When an isolated pair of neutral Te and Xe atoms (lowest electronic state found, head-on collision, by centre-of-mass energy) is calculated with scalar-relativistic LDA (remark: not checked against measurements), the distance of closest approach at 1000 eV is 0.747 angstrom and the distance of closest approach at 3000 eV is 0.536 angstrom. We ran scalar-relativistic Hartree-Fock on an isolated neutral Si–La atom pair (lowest state found, head-on (180° c.m. scattering), c.m. energies) (remark: not checked against measurements) and found that its distance of closest approach at 1000 eV is 0.565 angstrom and its distance of closest approach at 3000 eV is 0.3802 angstrom. When an isolated pair of neutral Sb and Hf atoms (lowest electronic state found, head-on collision, by centre-of-mass energy) is calculated with scalar-relativistic CCSD(T) (remark: not checked against measurements; lacks spin-orbit coupling, which matters here), the distance of closest approach at 1 eV is 2.042 angstrom, the distance of closest approach at 3 eV is 1.959 angstrom, the distance of closest approach at 10 eV is 1.784 angstrom, the distance of closest approach at 30 eV is 1.544 angstrom and the distance of closest approach at 100 eV is 1.249 angstrom. We ran scalar-relativistic Hartree-Fock on an isolated neutral Fe–Tl atom pair (lowest state found, head-on (180° c.m. scattering), c.m. energies) (remark: not checked against measurements; lacks spin-orbit coupling, which matters here) and found that its distance of closest approach at 1 eV is 2.370 angstrom, its distance of closest approach at 3 eV is 2.091 angstrom, its distance of closest approach at 10 eV is 1.757 angstrom, its distance of closest approach at 30 eV is 1.467 angstrom and its distance of closest approach at 100 eV is 1.156 angstrom. When an isolated neutral F–Ga atom pair (lowest state found, head-on (180° c.m. scattering), c.m. energies) is calculated with scalar-relativistic r²SCAN (remark: not checked against measurements), the distance of closest approach at 1000 eV is 0.4079 angstrom and the distance of closest approach at 3000 eV is 0.2651 angstrom. We ran scalar-relativistic Hartree-Fock on an isolated neutral Zn–Os atom pair (lowest state found, head-on (180° c.m. scattering), c.m. energies) (remark: not checked against measurements; lacks spin-orbit coupling, which matters here) and found that its distance of closest approach at 1 eV is 2.222 angstrom, its distance of closest approach at 3 eV is 1.964 angstrom, its distance of closest approach at 10 eV is 1.681 angstrom, its distance of closest approach at 30 eV is 1.411 angstrom and its distance of closest approach at 100 eV is 1.115 angstrom. We ran scalar-relativistic LDA on an isolated pair of neutral Xe and Au atoms (lowest electronic state found, head-on collision, by centre-of-mass energy) (remark: not checked against measurements) and found that its distance of closest approach at 1000 eV is 0.776 angstrom and its distance of closest approach at 3000 eV is 0.571 angstrom. We ran scalar-relativistic PBE0 on an isolated pair of neutral Si and Ru atoms (lowest electronic state found, head-on collision, by centre-of-mass energy) (remark: not checked against measurements) and found that its distance of closest approach at 1 eV is 1.619 angstrom, its distance of closest approach at 3 eV is 1.558 angstrom, its distance of closest approach at 10 eV is 1.422 angstrom, its distance of closest approach at 30 eV is 1.231 angstrom, its distance of closest approach at 100 eV is 0.994 angstrom and its distance of closest approach at 300 eV is 0.762 angstrom. We ran scalar-relativistic LDA on an isolated neutral He–Ir atom pair (lowest state found, head-on (180° c.m. scattering), c.m. energies) (remark: not checked against measurements) and found that its distance of closest approach at 300 eV is 0.4737 angstrom, its distance of closest approach at 1000 eV is 0.3013 angstrom and its distance of closest approach at 3000 eV is 0.1847 angstrom. We ran scalar-relativistic MP2 on an isolated pair of neutral O and F atoms (lowest electronic state found, head-on collision, by centre-of-mass energy) (remark: not checked against measurements; the basis may hold a barely bound electron too tightly) and found that its distance of closest approach at 30 eV is 0.765 angstrom. We ran scalar-relativistic CCSD(T) on an isolated pair of neutral Zn and Cd atoms (lowest electronic state found, head-on collision, by centre-of-mass energy) (remark: not checked against measurements) and found that its distance of closest approach at 1 eV is 2.284 angstrom, its distance of closest approach at 3 eV is 1.980 angstrom, its distance of closest approach at 10 eV is 1.661 angstrom, its distance of closest approach at 30 eV is 1.390 angstrom and its distance of closest approach at 100 eV is 1.115 angstrom. When an isolated neutral S–Fe atom pair (lowest state found, head-on (180° c.m. scattering), c.m. energies) is calculated with scalar-relativistic MP2 (remark: not checked against measurements; far from CCSD(T), as second order isn't enough), the distance of closest approach at 10 eV is 1.314 angstrom and the distance of closest approach at 30 eV is 1.118 angstrom. When an isolated pair of neutral He and Rh atoms (lowest electronic state found, head-on collision, by centre-of-mass energy) is calculated with scalar-relativistic r²SCAN (remark: not checked against measurements), the distance of closest approach at 1 eV is 1.532 angstrom, the distance of closest approach at 3 eV is 1.301 angstrom, the distance of closest approach at 10 eV is 1.071 angstrom, the distance of closest approach at 30 eV is 0.854 angstrom, the distance of closest approach at 100 eV is 0.622 angstrom and the distance of closest approach at 300 eV is 0.4406 angstrom. We ran scalar-relativistic Hartree-Fock on an isolated neutral Sn–Lu atom pair (lowest state found, head-on (180° c.m. scattering), c.m. energies) (remark: not checked against measurements) and found that its distance of closest approach at 1 eV is 2.303 angstrom, its distance of closest approach at 3 eV is 2.153 angstrom, its distance of closest approach at 10 eV is 1.856 angstrom, its distance of closest approach at 30 eV is 1.558 angstrom, its distance of closest approach at 100 eV is 1.245 angstrom and its distance of closest approach at 300 eV is 0.977 angstrom. When an isolated neutral Nb–Mo atom pair (lowest state found, head-on (180° c.m. scattering), c.m. energies) is calculated with scalar-relativistic PBE0 (remark: not checked against measurements), the distance of closest approach at 1 eV is 1.634 angstrom, the distance of closest approach at 3 eV is 1.579 angstrom, the distance of closest approach at 10 eV is 1.472 angstrom, the distance of closest approach at 30 eV is 1.321 angstrom, the distance of closest approach at 100 eV is 1.110 angstrom and the distance of closest approach at 300 eV is 0.902 angstrom. When an isolated pair of neutral Si and Pd atoms (lowest electronic state found, head-on collision, by centre-of-mass energy) is calculated with scalar-relativistic MP2 (remark: not checked against measurements; less sure, as one determinant describes the pair poorly), the distance of closest approach at 300 eV is 0.771 angstrom.